crystal	symmetry	method	remark	current spin polarization P (maximized over direction) [%]	maximum altermagnetic spin splitting [eV]	average AM spin splitting [eV]
FeTiO3F	Cc	r2SCAN+U	not an altermagnet, but too close in energy to one to be ranked	0.00	0.00	0.000